Computed values

With PET-OMAD-S (machine-learned potential), we obtain for Ga₆AlAsSb₆ (Imm2, No. 44) (uniaxial ε_[100] = +1%, ε⊥ = 0) a total energy per atom referenced to zero strain of 0.806 meV/atom and a uniaxial normal stress (compression negative) of 0.918 GPa. Calculations on wurtzite GaN (P63mc) (+1% biaxial strain in the (10-10) plane) with TM yield a total energy per atom referenced to zero strain of 2.809 meV/atom and an average in-plane stress (tensile positive) of 3.333 GPa. Calculations on CdAl4P4Te (R3m) (+2% uniaxial strain along [11-20]) with LDA yield a total energy per atom referenced to zero strain of 2.856 meV/atom and a uniaxial normal stress (compression negative) of 2.018 GPa. Calculations on In4N3As (P3m1) (-3.6% uniaxial strain along [0001]) with SOGGA (remark: doubtful) yield a total energy per atom referenced to zero strain of 10.23 meV/atom. Calculations on Si (C2/m) (+4.5% biaxial strain in the (001) plane) with r2SCAN yield a total energy per atom referenced to zero strain of 42.68 meV/atom and an average in-plane stress (tensile positive) of 6.900 GPa. With MACE-MPA-0 (machine-learned potential), we obtain for n = 2 Ruddlesden–Popper Sr₃Ti₂O₇ (+0.8% equibiaxial strain in (001)) a total energy per atom referenced to zero strain of 1.379 meV/atom and an average in-plane stress (tensile positive) of 2.039 GPa. Calculations on Cd₂Sn₂P₃Sb (C2, No. 5) (+3% equibiaxial strain in (010)) with PBEsol yield a total energy per atom referenced to zero strain of 10.33 meV/atom and an average in-plane stress (tensile positive) of 1.988 GPa. With r2SCAN, we obtain for wurtzite CdS (P6₃mc, No. 186) (uniaxially strained by +1% along [1-100]) a total energy per atom referenced to zero strain of 0.332 meV/atom and a uniaxial normal stress (compression negative) of 0.490 GPa. With r2SCAN, we obtain for LuInSe₂ (R3m, No. 160) (+0.5% equibiaxial strain in (0001)) a total energy per atom referenced to zero strain of 0.350 meV/atom and an average in-plane stress (tensile positive) of 0.408 GPa. Calculations on orthorhombic V₂O₅ (Pmmn, No. 59) (-1% equibiaxial strain in (001)) with r2SCAN yield a total energy per atom referenced to zero strain of 2.185 meV/atom and an average in-plane stress (tensile positive) of -2.759 GPa. With SevenNet-0 (machine-learned potential), we obtain for WMnFeAl (F-43m, No. 216) ((001) biaxial strain, ε∥ = +2%, ε⊥ = 0) a total energy per atom referenced to zero strain of 15.43 meV/atom and an average in-plane stress (tensile positive) of 9.298 GPa. With LAK, we obtain for ordered AlP₀.₂Sb₀.₈ (I-4, No. 82) (-1.2% equibiaxial strain in (001)) a total energy per atom referenced to zero strain of 2.581 meV/atom and an average in-plane stress (tensile positive) of -1.233 GPa.